First-principles data

Formula  Method  Remark  Scatter (standard deviation) over sites of the occupied Kohn-Sham level of H, q = -1 [eV]
interstitial H in amorphous In-Sc oxide (In:Sc = 5:1)  HISS  a learned potential made the glass; leaves out levels buried in the valence band  0.25